First-principles data

Calculations on a B monomer on W(100) with r²SCAN+rVV10 (remark: the slab's magnetism may be an artefact) yield a distance to the nearest W atom (at its lowest site) of 2.25 Å, a height above the clean surface's outermost atom (at its lowest site) of 0.71 Å, a Bader charge (at its lowest site) of -1.08 e and a magnitude of its Hirshfeld spin moment (at its lowest site) of 0.00 μB.